Calculated properties

With DFT (r2SCAN), we obtain for a Ga atom (neighbours O at 1.83, 1.88, 1.89 and 1.89 Å; nearest metal Ga at 3.10 Å; 1.94 Å from the defect) at an O vacancy (charge +2; the missing O was bonded to 2 In and 1 Ga; nearest metals Ga at 1.9 Å, In at 2.5 Å, In at 2.8 Å, In at 3.2 Å and In at 3.6 Å) in non-crystalline In-Ga oxide of metal composition In:Ga = 2:1 (remark: not checked against measurements; a learned potential made the glass; includes a lasting rearrangement of the glass; without the cell's charged background, about 0.2 eV higher per unit of positive charge; with the core hole its sign may differ) an initial-state Ga 1s binding-energy shift (relative to its element's mean in the defect-free film) of 0.16 eV and an initial-state Ga 1s binding-energy shift (relative to the same atom without the defect) of 0.52 eV. With optB88-vdW//rev-vdW-DF2, we obtain for the reaction SiH3CH3* → CH3* + SiH3* on Si-terminated NiSi2(111) precovered with 9.5 Cl per nm² (1.15 nm² cell) (remark: the same calculation in rev-vdW-DF2 missed its lab check on clean surfaces' barriers; the barrier may be too high, as the path starts above the reactants' lowest state; the surface itself rearranges; the layer rearranges into a higher form than its reference, and a lower one may exist) an energy of the transition state relative to the gas-phase reactant of 2.73 eV and an energy of the transition state less that on the clean surface, both relative to the gas of 1.40 eV. Calculations on Hf on one Si site 2.7 Å below the Si-terminated hexagonal MoSi2(10-11) surface with rev-vdW-DF2 yield a height of Hf above the clean surface's top atoms of -2.68 Å, a displacement of Hf from the lattice site of 0.10 Å, a distance from Hf to the nearest Mo of 2.67 Å, a distance from Hf to the nearest Si of 2.70 Å, a Bader charge of Hf of 1.19 e and a largest displacement of a host atom of 0.28 Å. Calculations on the Zn-N pair (ZnGa–NO) in beta-Ga2O3 [C2/m] (in its lowest form at each charge) with DFT (r2SCAN) (remark: the pair may not be bound; not checked against measurements) yield a relaxation volume (charge -2, Fermi level at the valence band top) of 8.9 Å³, a relaxation volume (charge -2, Fermi level at the conduction band bottom) of -5.5 Å³, a slope of the formation energy with tensile biaxial strain in the (001) plane (charge -2, Fermi level at the valence band top) of -162 meV/% and a slope of the formation energy with tensile strain under uniaxial stress along [100] (charge -2, Fermi level at the valence band top) of -48 meV/%. With rev-vdW-DF2, we obtain for subsurface interstitial C under the Si/Ti-terminated TiSi(210) surface (axes b < c < a, 1.0 C atoms/nm², most stable site up to 2.15 Å deep) (remark: this method missed its lab check on pure metals; a host atom moved far off its site) an absorption energy (C taken from gaseous CH4 minus 2 H2, negative if exothermic) of 1.78 eV and an energy relative to C on the surface of -0.36 eV. With hybrid DFT (HSE06), we obtain for the Zn-Na pair (ZnCu–NaCu) in cuprite (Cu2O) (in its lowest form at each charge) (remark: the supercell may bias an open shell's anisotropy; not checked against measurements) a change in formation energy at a hydrostatic volume change of +1.5% (charge 0) of -106 meV, a change in formation energy at -2% biaxial strain in the (001) plane in the most favourable orientation (charge 0) of 22 meV, a change in formation energy at +2% biaxial strain in the (001) plane in the most favourable orientation (charge 0) of -66 meV, a change in formation energy at -1% strain under uniaxial stress along [110] in the most favourable orientation (charge 0) of 0 meV and a change in formation energy at +1% strain under uniaxial stress along [110] in the most favourable orientation (charge 0) of -18 meV. Calculations on gaseous WCp(CO) (name: carbonyl(cyclopentadienyl)tungsten) with G0W0@ωB97X-D3(BJ)//ωB97X-D3(BJ) (remark: not checked against measurements; a ground state's spin is unsure) yield a binding energy of occupied level 13 (counted from the highest, with levels of like energy grouped) of 18.0 eV, a binding energy of occupied level 14 (counted from the highest, with levels of like energy grouped) of 18.1 eV, a binding energy of occupied level 15 (counted from the highest, with levels of like energy grouped) of 18.3 eV, a binding energy of occupied level 16 (counted from the highest, with levels of like energy grouped) of 18.6 eV, a binding energy of occupied level 17 (counted from the highest, with levels of like energy grouped) of 23.2 eV and a binding energy of occupied level 18 (counted from the highest, with levels of like energy grouped) of 27.6 eV. Calculations on an O atom (bonded to 4 In; 3.51 Å from the defect) at an O vacancy holding two H (charge +2; as one H on metal and a hydroxyl; the missing O was bonded to 4 In; nearest metals In at 2.0 Å, In at 2.3 Å, In at 2.4 Å, In at 2.9 Å and In at 4.0 Å) in In2O3 in the amorphous phase with LAK on r2SCAN geometries (remark: such values missed their lab check; a learned potential made the glass) yield a quadrupole coupling C_Q of ¹⁷O of 2.08 MHz. With transition-state theory on HSE06-D3(BJ)//r2SCAN+rVV10, we obtain for the reaction O-H* + O-SnBr3* → (O)2SnBr2* + HBr (later ligand exchange; following O-H* + SnBr4 → O-SnBr3* + HBr; the grafted Sn is bonded to one O of the surface) on amorphous SiO2 with 4.1 OH per nm² (1.45 nm² cell) (remark: r2SCAN+rVV10 missed its lab check on barriers; one patch of a glass that a learned potential made) a log10 of the rate constant of crossing the barrier in s⁻¹ (100 °C) of -4.8, a log10 of the rate constant of crossing the barrier in s⁻¹ (200 °C) of -1.2, a log10 of the rate constant of crossing the barrier in s⁻¹ (300 °C) of 1.2 and a log10 of the rate constant of crossing the barrier in s⁻¹ (400 °C) of 2.8. Calculations on an O atom (bonded to 1 In and 3 Zn; 2.63 Å from the defect) at two interstitial H from a split H2 (charge 0; as one H on metal and a hydroxyl; the metals nearest to either H are Zn at 1.6 Å, Zn at 2.3 Å, Zn at 2.4 Å, Zn at 2.4 Å and Zn at 2.6 Å) in non-crystalline In-Zn oxide of metal composition In:Zn = 1:3 with DFT (r2SCAN) (remark: not checked against measurements; a learned potential made the glass; with the core hole its sign may differ) yield an initial-state O 1s binding-energy shift (relative to its element's mean in the defect-free film) of -0.15 eV and an initial-state O 1s binding-energy shift (relative to the same atom without the defect) of -0.39 eV. With HSE06 at r2SCAN's lattice, we obtain for C on O's site next to N on O's site in alpha-Al2O3 [R-3c] (charge +2, C1 symmetry, local vibrational mode: the 2nd highest of 2) (remark: its lab check passed, but had no case like this; may lie within the host's longitudinal optical band) a harmonic wavenumber of 925 cm-1. Calculations on a complex of one oxygen vacancy and 2 hydrogen atoms near the interface of orthorhombic-phase Hf0.5Zr0.5O2(100) on amorphous SiO2 (3.0 Å into the orthorhombic Hf0.5Zr0.5O2 from interface 1) with TASK (remark: one site in one model; a metastable level in HSE06; the passivant doesn't stay bonded at the defect; its depth differs with its charge; the same calculation in HSE06 missed its lab check) yield a transition level above valence band of orthorhombic Hf0.5Zr0.5O2 (+3/+2) of 1.26 eV. Calculations on the reaction Ti(N(CH3)2)3(Cp)* → Ti(N(CH3)2)3* + (Cp)* on Si-terminated C49-TiSi2(021) (axes a < c < b) with harmonic transition-state theory on optB88-vdW//rev-vdW-DF2 (remark: the same calculation in rev-vdW-DF2 missed its lab check on barriers; only an estimate, as no saddle converged) yield a log10 of the forward rate constant in s⁻¹ (200 °C) of 4.2, a log10 of the forward rate constant in s⁻¹ (300 °C) of 5.8, a log10 of the forward rate constant in s⁻¹ (400 °C) of 6.9, a log10 of the backward rate constant in s⁻¹ (300 °C, per site at unit coverages) of 1.1 and a log10 of the reaction probability per collision from the gas (300 °C) of -3.9. Calculations on the reaction CH3CH2OH* + Cl* → CH3CH2O* + HCl* on Mo(110) precovered with 8.0 Cl per nm² (1.12 nm² cell) with rev-vdW-DF2 (remark: the barrier may be too high, as the path starts above the reactants' lowest state; the layer rearranges into a higher form than its reference, and a lower one may exist) yield a O-H distance in the transition state (breaking bond) of 1.28 Å, a H-Cl distance in the transition state (forming bond) of 1.51 Å, a magnitude of the transition state's imaginary frequency (rigid slab) of 472 cm-1, a net Bader charge on the adsorbate in the transition state of -0.62 e and a zero-point correction to the forward barrier of -0.15 eV. With PBEsol ΔSCF on HSE06 geometries, we obtain for an O atom (bonded to 3 Zr at 2.03 to 2.35 Å; 3.6 Å from the defect's centre; 1.7 Å into the amorphous ZrO2 from the interface) at interstitial H (charge -1; 4.0 Å into the amorphous ZrO2 from the interface) in a stack of a-ZrO2/a-Al2O3 stack (remark: atoms' shifts narrowly missed their lab check; one small model of the interface; includes a wider rearrangement of the stack) a core-level O 1s binding-energy shift (relative to the same atom without the defect) of -0.13 eV, an initial-state part of the O 1s shift (relative to the same atom without the defect) of -0.17 eV and a final-state (screening) part of the O 1s shift (relative to the same atom without the defect) of 0.04 eV. Calculations on a short-circuited CoSi2(001)/Hf0.5Zr0.5O2(001)/CoSi2(001) capacitor with a ferroelectric Pca2_1 film and Si-terminated electrodes (8 cation planes thick, ordered alloy, fluorite-type CoSi2 strained to fit the film, abrupt single-domain model, polarization counted from cubic fluorite, with 1 O added for each outermost cation at its top interface, polarized away from the top interface) with RPBE on r2SCAN+rVV10 geometries (remark: the same calculation in HSE06 missed its lab check; the electrode is strained by up to 5.1%) yield an electron barrier (interface that the polarization points away from) of 1.26 eV, an electron barrier (interface that the polarization points toward) of 1.33 eV, a hole barrier (interface that the polarization points away from) of 2.87 eV and a hole barrier (interface that the polarization points toward) of 2.80 eV.